melt-quenched amorphous InGaZnO4 (quench rate 3 K/ps), O atom (bonded to 2 In, 1 Ga and 1 Zn at 1.97 to 2.24 Å), pristine structure from quench run 8 by r²SCAN (remark: such values missed their lab check; a learned potential made the glass; the sign means little, as η is near 1) -> ¹⁷O quadrupole coupling constant (C_Q) 1.96 MHz, asymmetry parameter η of the electric field gradient tensor 0.95